formula; space group; functional; result
Cu₃GeMn₂; P6₃/mmc; r2SCAN meta-GGA; volume 13.4 Å³/atom
AgBaHoSSe₂; Cmcm; r²SCAN+rVV10; distance to the next valence band 0.06 eV
Cr₄NbSc; F-43m; r2SCAN meta-GGA; "mean Bader charge (Sc) 1.47 e; mean Bader charge (Nb) 0.40 e; mean Bader charge (Cr) -0.47 e"
Co₃SiV₂; P6₃/mmc; r2SCAN meta-GGA; "interband ε2 (3 eV) 21; interband ε2 (5 eV) 8.6"